ωB97X-D3(BJ) gives the activated complex in the gas-phase protolytic reaction between Zn(C2H5)2 and HCl that yields Zn(C2H5)Cl and C2H6 (on the singlet potential energy surface) an imaginary-mode wavenumber (magnitude) of 958 1/cm and a sum of Hirshfeld charges on the atoms of the first reactant of 0.16 e.